Calculated properties

DFT (PBE) gives the lithium bromide LiBr (Pm-3m) (remark: doubtful: it includes the strain energy of another functional's geometry) a relative energy (rocksalt phase = 0) of 271.4 meV atom⁻¹.
MS2 gives B2 MnZn (Pm-3m) an electronic density of states near the Fermi level (within about 0.4 eV) of 0.445 states/eV per atom and a largest local magnetic moment (spin contribution) of 3.676 Bohr magnetons. As measured, Mn0.50Zn0.50 (alloy, β1, CsCl type, Pm-3m) has an ordered moment of 3.4 μB (for Mn, canted, total Mn moment, neutron diffraction).
DFT (PBE) predicts that ZrSi5N8 (I-4) (remark: doubtful: the cell is unstable against strain in DFT) has a stiffness matrix element C11 of 218.6 GPa, a stiffness matrix element C12 of 290.2 GPa, a stiffness matrix element C13 of 173.5 GPa, a stiffness matrix element C33 of 253.6 GPa and a stiffness matrix element C44 of 111.1 GPa.
revTPSS predicts that Sn4Ge3Si3 (Imm2) (remark: doubtful: it includes the strain energy of another functional's geometry) has a formation energy per atom of 0.12 eV per atom.
PBE+D3(BJ) gives W2S3Se (P-6m2) a crystallographic density D_x of 8.350 g/cc, a mean NN distance of 2.430 Å, an a-axis lattice constant of 3.184 Å, a length of lattice vector c of 24.59 Å and an average nearest-neighbor distance at the 6-coordinate W site of 2.440 Å.
DFT (PBE) predicts that AlB2N3 (Cm) (remark: without LO-TO splitting) has an ω_max(Γ) of 1284 cm⁻¹.
SevenNet-0 (machine-learned potential) gives perovskite CsCdF3 (ε_biax = +2% in the (001) plane, all other strains zero) (remark: without LO-TO splitting) an ω_max(Γ) of 319 cm⁻¹.
DFT (PBEsol) gives Cd2AsI (R-3m) (-1% equibiaxial strain in (10-10)) an ε_zz (z normal to the (10-10) plane) of 0.986 %.
DFT (PBEsol) predicts that Sn3Si2C3 (P3m1) has a formation energy per atom of 0.70 eV per atom.
SevenNet-l3i5 (machine-learned potential) gives the cadmium mercury sulfide CdHgS2 (P3m1) (remark: without LO-TO splitting) an ω_max(Γ) of 271 cm⁻¹.
DFT (PBE) gives the gallium vanadium oxide GaVO4 (Pmc21) (-2% equibiaxial strain in (001)) an a-axis lattice constant of 2.826 Å, a b of 4.795 Å, a length of lattice vector c of 9.956 Å, a crystallographic density D_x of 4.546 g/cc, a mean NN distance of 1.871 Å and a minimum first-shell distance around O of 1.807 Å.
r²SCAN+D3(BJ) gives BeZnSeTe (P3m1) (remark: doubtful: it includes the strain energy of another functional's geometry) a formation energy per atom of -0.65 eV per atom.
DFT (PBEsol) predicts that the platinum nickel germanide PtNiGe2 (Pmn21) (-3% strain along [010], no Poisson relaxation) has a computed E_g of 0.00 eV.
DFT (PBE) gives RuIrGeSi (P4mm) (-1% equibiaxial strain in (001)) an electronic density of states near the Fermi level (within about 0.2 eV) of 0.436 states/eV per atom, a mean Fermi velocity ⟨v_F⟩ of 5.419 10⁵ m/s, an E(ε) − E(0) of 2.394 meV atom⁻¹ and an avg. in-plane stress (+ = tension) of -3.289 GPa.
r²SCAN+rVV10 gives Ti2CSe2 (I4/mmm) (lattice fixed to that of Ti2CS2) (remark: without LO-TO splitting) an ω_max(Γ) of 578 cm⁻¹.
DFT (LDA) gives the ruthenium niobium nitride RuNbN2 (R-3m) a crystallographic density D_x of 9.477 g/cc, a mean NN distance of 2.130 Å, an a-axis lattice constant of 3.191 Å, a length of lattice vector c of 13.23 Å and an average nearest-neighbor distance at the 6-coordinate Ru site of 2.112 Å.